DFT results

HSE06 run on Ga dangling bond (backed by three N) with Si in place of the Ga near the interface of SiO2 on the polar faces of GaN, 0.7 Å into the GaN from interface 1, the Ga face, (0001), of GaN against SiO2 (remark: one site in one model; shallow levels aren't counted) finished: q(E_F = E_VBM), GaN = 2 e, favored charge state under n-type-limit conditions, E_F = E_C of GaN = 0.00 e
HISS run on Ga vacancy near the interface of Al2O3 on GaN(0001), 6.1 Å into the GaN from interface 1, the Ga face, (0001), of GaN against Al2O3, at a site bonded to 4 N (remark: one site in one model; shallow levels aren't counted; the defect moves or rebonds away from this site; a broken-symmetry spin state) finished: q(E_F = E_VBM), GaN = 4 e, favored charge state under n-type-limit conditions, E_F = E_C of GaN = -3 e